{"formula": "zirconium lead oxide (Zr3PbO8)", "sg": "#215", "xc": "GW (G₀W₀@LDA)", "theoretical band-gap energy [eV]": 3.69}
{"formula": "CaHOF", "sg": "#160", "case": "ε_biax = +0.8% in the (0001) plane", "xc": "HSE06", "remark": "without LO-TO splitting", "highest Γ-point phonon frequency [cm^-1]": 3726}
{"formula": "vanadium tin carbide (V3SnC2)", "sg": "#194", "xc": "PBEsol", "theoretical band-gap energy [eV]": 0.00}
{"formula": "MnPd5 intermetallic", "sg": "#189", "xc": "HISS", "remark": "not the ground state", "net spin moment [μB per atom]": 0.97}
{"formula": "TaPt", "sg": "Cmcm", "xc": "PET-OMAD-S (machine-learned potential)", "heat of formation [eV per atom]": -0.61}
{"formula": "ordered Cu2Al0.5Ga0.5S3", "sg": "#8", "case": "ε_biax = +2.4% in the (001) plane", "xc": "PBEsol", "volume per atom [A^3/atom]": 18.3}
{"formula": "Mg3ZnS4", "sg": "Cmmm", "xc": "PBEsol", "theoretical min. direct gap [eV]": 1.399}
{"formula": "SrMg2Bi2 intermetallic", "sg": "#139", "case": "ε_biax = -2% in the (001) plane", "xc": "SevenNet-l3i5+D3(BJ) (machine-learned potential)", "volume per atom [A^3/atom]": 29.7}
{"formula": "ordered In0.25Ga0.25Al0.5Sb", "sg": "#38", "xc": "HSE06", "remark": "doubtful: it includes the strain energy of another functional's geometry", "heat of formation [eV per atom]": -0.25}
{"formula": "SrAu2GeS2Se2", "sg": "#5", "case": "in the unit cell of SrAg2GeS2Se2", "xc": "r²SCAN", "nearest-neighbor distance averaged over all atoms [angstrom]": 2.425, "mean bond length between the Au site and its 5 nearest neighbours [angstrom]": 2.710}
{"formula": "B3P2Sb", "sg": "#44", "xc": "HSE06", "theoretical band-gap energy [eV]": 1.19}
{"formula": "NiCo intermetallic", "sg": "#221", "xc": "HISS", "volume per atom [A^3/atom]": 11.5}
{"formula": "cesium sodium mercury fluoride (Cs2NaHgF6)", "sg": "#225", "case": "under an applied pressure of 4 GPa", "xc": "HSE06", "remark": "doubtful: the average over energy may be far from the value at the Fermi level itself, and can even change the other way", "DOS within ~0.2 eV of EF [states/eV per atom]": 0.796}
{"formula": "cadmium germanium phosphide", "sg": "#115", "xc": "TASK", "theoretical min. direct gap [eV]": 0.505, "experimental value": "CdGeP2 (I-42d): band gap = 1.8 eV (77 K, direct, E parallel c, photoluminescence)"}
{"formula": "KClF6", "sg": "#148", "case": "under uniaxial strain of +0.75% in the [11-20] direction", "xc": "PBEsol", "εs": 13.7}
{"formula": "ordered GaTe0.5S0.5", "sg": "#160", "case": "under an applied pressure of 4 GPa", "xc": "MN12-SX", "theoretical min. direct gap [eV]": 1.314}